DFT results

Within r2SCAN+U, LiFeGe2O6 in C2/c (at 600 K) is found to have a frequency at which the normalised accumulated lattice thermal conductivity reaches 50% of 67 cm^-1 and a frequency at which the normalised accumulated lattice thermal conductivity reaches 90% of 177 cm^-1.
Cr4MgCu2S8 in R-3m (T = 300 K) was studied in r²SCAN, where its lattice thermal conductivity along the a axis equals 2.7 W m-1 K-1, its b-axis lattice thermal conductivity equals 2.7 W m-1 K-1 and its lattice part of the thermal conductivity along c equals 3.0 W m-1 K-1.
Within r²SCAN, dolomite-type SrMgC2O6 is found to have a wavenumber ν̃ of the most intense IR line of 1437 cm^-1, an intensity of the strongest infrared line of 5198 km/mol, an IR intensity summed over all modes of 7007 km/mol and a wavenumber of the highest-lying longitudinal polar phonon of 1579 cm^-1.
Within r2SCAN + SOC, conduction electrons in holmium tritelluride in Cmcm (remark: The undoped crystal's own electrons and holes change the coefficient by 10 μV/K or more up to 10²¹ per cm³ at 300 K, up to 10²¹ at 600 K and up to 10²¹ at 900 K, and the second set's often at heavier doping and lower temperature too. Those values hang on the overlap, and on giving electrons and holes the same relaxation time. r2SCAN can close a real gap) is found to have a highest power factor normalised by the relaxation time at room temperature of 0.92 ×10¹⁰ W/(m K² s), a highest power factor normalised by the relaxation time at 600 K of 2.6 ×10¹⁰ W/(m K² s) and a highest power factor normalised by the relaxation time at 900 K of 5.4 ×10¹⁰ W/(m K² s).